formula & symmetry & case & measured & functional & remark & E$_{surf}$ [J/m^2] \\
\hline
alpha-quartz SiO2 & P3221 & (0001) surface, 16.3 Å film & SiO2 (quartz, P3121): mean surface energy = 0.78 J/m² (powder) & rigid-ion Morse (force field) & - & 2.6 \\
PbSnSeTe(11$\bar{2}$0) & R3m, no. 160 & thickness t = 8.7 Å & - & PBE & doubtful: it includes the strain energy of another functional's geometry & 0.2 \\
Nb4As3P & Cm & (010) surface, 8.5 Å film & - & PET-OMAD-S (machine-learned potential) & - & 2.5 \\
TiNiGe$_2$(100) & Pmn2$_1$, no. 31 & thickness t = 5.8 Å & - & LDA & doubtful: it includes the strain energy of another functional's geometry & 1.5 \\
PNbS$_4$(100) & I$\bar{4}$, no. 82 & thickness t = 14.1 Å & - & r2SCAN & doubtful: the cells may differ in a second way, such as a distortion that only some of them made, so their differences needn't come from the stated change & -0.1 \\
Hf$_2$ZrCN$_2$(001) & I4/mmm, no. 139 & thickness t = 13.9 Å & - & PBEsol & doubtful: it includes the strain energy of another functional's geometry & 1.5 \\
Al$_2$GeSiO$_7$(010) & Cm, no. 8 & thickness t = 11.8 Å & - & r2SCAN & doubtful: it includes the strain energy of another functional's geometry & 1.9 \\
CdSnTe3 & R3m & (11-20) surface, 8.8 Å film & - & PBEsol & doubtful: it includes the strain energy of another functional's geometry & 0.3 \\
Pb$_2$SnSe$_3$(100) & Immm, no. 71 & thickness t = 8.5 Å & - & PBEsol & - & 0.3 \\
ZrGa2-type TiAl$_2$(010) & - & thickness t = 18.2 Å & - & LDA (VWN) & doubtful: it includes the strain energy of another functional's geometry & 1.8 \\
SnGeSeTe(11$\bar{2}$0) & R3m, no. 160 & thickness t = 8.5 Å & - & MS2 & doubtful: it includes the strain energy of another functional's geometry & 0.3 \\
In$_2$SbBi(010) & P2$_1$/m, no. 11 & thickness t = 7.2 Å & - & PBEsol & doubtful: the cells may differ in a second way, such as a distortion that only some of them made, so their differences needn't come from the stated change & 0.5 \\
InAl$_2$P$_2$As(11$\bar{2}$0) & P3m1, no. 156 & thickness t = 6.0 Å & - & PBEsol & - & 0.8 \\
hcp Cd(0001) & - & thickness t = 10.6 Å & Cd (phase not stated): mean surface energy = 0.67 J/m² (573 K) & r2SCAN & doubtful: it includes the strain energy of another functional's geometry & 0.3 \\
wurtzite CdTe(11$\bar{2}$0) & - & thickness t = 9.4 Å & - & PET-OMAD-S (machine-learned potential) & - & 0.2 \\
HfMoP(10$\bar{1}$0) & P$\bar{6}$2m, no. 189 & thickness t = 6.0 Å & - & PBEsol & doubtful: it includes the strain energy of another functional's geometry & 2.6 \\